O6PbSrZr2 (space group Amm2, no. 38) was studied in DFT (PBEsol), where its electron effective mass equals 0.71 m_e.
L1₀-ordered AgAu (+2% uniaxial strain along [100], other dimensions held) was studied in DFT (PBEsol), where its density of states within about 0.2 eV of the Fermi level equals 0.279 states/eV per atom, its mean Fermi velocity equals 12.45 10⁵ m/s, its energy relative to the unstrained cell equals 3.435 meV/atom and its uniaxial stress, positive in tension equals 3.346 GPa.
InGa2AlP4 (space group P-4m2) (+3% uniaxial strain along [001]) was studied in GW (G0W0 from PBEsol), where its calculated smallest direct gap equals 2.053 eV.
gamma-Si3N4 (space group Fd-3m) (at 4 GPa) was studied in GFN1-xTB (tight binding), where its calculated smallest direct gap equals 4.617 eV. When Si3N4 (c (cubic), Fd-3m) at ambient pressure is measured, the band gap is 4.8 eV.
Al2H (space group R-3m, no. 166) was studied in vdW-DF-cx, where its density of states within about 0.2 eV of the Fermi level equals 0.301 states/eV per atom and its mean Fermi velocity equals 12.18 10⁵ m/s.
Within EAM (force field), TaNiAl2 (space group I-4m2) (-4.5% uniaxial strain along [001], other dimensions held) (remark: doubtful: it relaxed to a cell whose proportions differ from the given one's by over 8%) is found to have an energy relative to the unstrained cell of 16.60 meV/atom and a uniaxial stress, positive in tension of -8.078 GPa.
A 2D sheet of MoS2 was studied in HSE06 hybrid DFT, where its calculated band gap equals 2.31 eV.
Within DFT (PBEsol), CrN3NbTi (space group P3m1, no. 156) (-3% biaxial strain in the (0001) plane) is found to have a strain normal to the (0001) plane of 3.079 %.
In2AlP3 (space group P3m1) (-0.8% uniaxial strain along [0001]) was studied in DFT (PBE), where its mean transverse strain equals 0.176 %.
Within AM05, MnRu (space group Amm2) is found to have a density of states within about 0.4 eV of the Fermi level of 1.064 states/eV per atom.
Within DFT (PBE), RhCu2Al6 (space group C2/m) (-1% uniaxial strain along [100]) is found to have a volume of 16.6 Å³/atom.
Within r2SCAN meta-GGA, CuGaO4Si (space group Cc, no. 9) (-1% biaxial strain in the (001) plane) is found to have a longest distance from Si to its first shell of neighbours of 1.687 Å and a strain normal to the (001) plane of 0.672 %.
Co6Ge5SiTi (space group P6mm, no. 183) (+1.5% uniaxial strain along [0001], other dimensions held) was studied in DFT (PBEsol), where its mean distance to the nearest neighbour equals 2.431 Å, its shortest distance from Co to its first shell of neighbours equals 2.393 Å and its longest distance from Co to its first shell of neighbours equals 2.560 Å.
rutile-type O2W (+3% biaxial strain in the (001) plane) was studied in revPBE, where its density of states within about 0.2 eV of the Fermi level equals 0.230 states/eV per atom.
AlIn2N3 (space group I-4m2, no. 119) (on the lattice of Ga2AlN3) was studied in MACE-MPA-0 (machine-learned potential), where its bulk modulus equals 327 GPa.
Within PBE+D3(BJ), As2CuI2Ir (space group P21/c, no. 14) (at 2 GPa) is found to have a calculated band gap of 0.00 eV.